hexagonal silica (SiO2) (P6222)
functional: DFT-HSE06
theoretical band gap: 7.5 eV
expt.: SiO2 (α-quartz, P3121): band gap 8.9 eV